Calculated properties

When Zr2FeRu (Fm-3m) is calculated with r²SCAN, the Curie Weiss temperature is 111 K.

When MnSc2Se2S2 (Cm) is calculated with r2SCAN with spin–orbit coupling, the orbital moments (spins along b, Mn) is 0.009 μB and the orbital moments (spins along [−0.02 0 1], Mn) is 0.009 μB.

When Cu13Al3 (Amm2) is calculated with r²SCAN, the lowest plasmon is 12.34 eV.

When a vanadium dopant on a Nb site in scheelite lanthanum niobate (growth conditions giving the lowest defect formation energy) is calculated with r2SCAN with HSE06 band edges (remark: further charges may be stable), the formation energy with Fermi level in mid gap is 0.23 eV.

When the point defect Ca_Hf in Ca6HfO8 (Fm-3m) (growth conditions giving the lowest defect formation energy) is calculated with r2SCAN with HSE06 band edges (remark: further charges may be stable), the formation energy with Fermi level in mid gap is 0.81 eV.

When ordered Ba0.5Sr1.5Mg (P4/mmm) is calculated with r²SCAN, the states at Fermi level is 0.61 per eV per atom and the unenhanced Sommerfeld coefficient is 4.29 mJ/(mol K²).

We ran r²SCAN on La4NS3Cl3 (P6_3mc) and found that its hole polaron mass is 3.1 m_e.

We ran r2SCAN with spin–orbit coupling on LaFeGeN (P4/nmm) and found that its magnetic anisotropy constant is -0.042 MJ/m³ and its magnetic anisotropy energy is -0.017 meV per magnetic atom.

We ran r²SCAN on Zr3Fe2Cu (P4/mmm) and found that its elastic constant (C44) is 22.1 GPa and its elastic constant (C66) is 36.7 GPa.

We ran r2SCAN with spin–orbit coupling on ZrVCo (Imma) and found that its magnetic anisotropy constant is 0.060 MJ/m³ and its magnetic anisotropy energy is 0.017 meV per magnetic atom.

When monolayer PbI2 on graphite is calculated with r2SCAN+rVV10 with HSE06 band edges (remark: this method failed a lab check: a barrier's change between two contacts, against spectra), the electron barrier is 0.092 eV.

When C24H16Cl4Hg2N6 (P-1) is calculated with r2SCAN+rVV10, the field gradient Vzz (Hg) is -35.3 ×10²¹ V/m², the field gradient's asymmetry (Hg) is 0.26, the quadrupole coupling size (Hg) is 331 MHz and the highest NQR line (Hg) is 167 MHz.

We ran r²SCAN on Cu2HgSnSe2S2 (Fmm2) and found that its rms displacement at 298 K (Sn, a) is 0.105 Å, its rms displacement at 298 K (Sn, b) is 0.103 Å, its rms displacement at 298 K (Sn, c) is 0.098 Å, its rms displacement at 298 K (Se, a) is 0.117 Å, its rms displacement at 298 K (Se, b) is 0.108 Å and its rms displacement at 298 K (Se, c) is 0.106 Å.

When the a-Al0.7Y0.3O1.5/3C-SiC insulator-semiconductor interface is calculated with r²SCAN (remark: a learned potential made the glass; this method failed its lab check), the insulator density is 3.710 g/cm³ and the insulator's optical permittivity is 3.046.

We ran r2SCAN with spin–orbit coupling on Zn2MnPd2O8 (C2/m) and found that its orbital moments (spins along [1 0.32 −0.15], Mn) is -0.014 μB.

We ran r2SCAN with spin–orbit coupling on MnIn2F8 (C2/m) and found that its magnetic anisotropy constant is 0.016 MJ/m³ and its magnetic anisotropy energy is 0.015 meV per magnetic atom.

We ran r2SCAN with HSE06 band edges on the point defect V_Zr in ordered PbZr0.75Ti0.25O3 (P1) (Wyckoff 1a (0.14, 0.69, 0.37), at the chemical potential limit that most favors the defect) and found that its formation energy with Fermi level at valence band top (charge +4) is 2.06 eV and its formation energy with Fermi level at valence band top (charge +3) is 2.90 eV.

When K3Mg2HgF9 (P-3m1) is calculated with r²SCAN, the quadrupole coupling size (Hg) is 64.7 MHz and the highest NQR line (Hg) is 32.4 MHz.

We ran r2SCAN+U shifted to the HSE06 gap on Cu3TiO4 (C2/m) and found that its refractive index at 589 nm (at 21° from a) is 2.57, its refractive index at 589 nm (at 38° from c) is 2.84 and its refractive index at 589 nm (along b) is 2.99.

When the point defect La_Ba in BaSr2O3 (P-3m1) (growth conditions giving the lowest defect formation energy) is calculated with r2SCAN with HSE06 band edges (remark: further charges may be stable), the formation energy with Fermi level at valence band top (charge +1) is -3.65 eV and the formation energy with Fermi level at valence band top (charge 0) is 0.49 eV.

When the point defect F_O in baddeleyite-type titania (4e (0.44, 0.18, 0.65), under optimal growth conditions for forming this defect) is calculated with r2SCAN with HSE06 band edges (remark: further charges may be stable), the formation energy with Fermi level in mid gap is -0.84 eV.

We ran r²SCAN on Y2NiPtAl4 (Amm2) and found that its field gradient Vzz (Pt) is 12.3 ×10²¹ V/m² and its field gradient's asymmetry (Pt) is 0.14.

We ran r2SCAN with HSE06 band edges on the point defect Sn_i in Ba3Sn2O7 (I4/mmm) (growth conditions giving the lowest defect formation energy) (remark: further charges may be stable) and found that its formation energy with Fermi level at valence band top (charge +4) is -4.37 eV, its formation energy with Fermi level at valence band top (charge +3) is -1.86 eV and its formation energy with Fermi level at valence band top (charge +2) is 0.07 eV.

When 197Au Mössbauer spectroscopy of Sc2Mg2AuCd3 (P-4m2) is calculated with r²SCAN, the quadrupole splitting (Au) is -0.08 mm/s.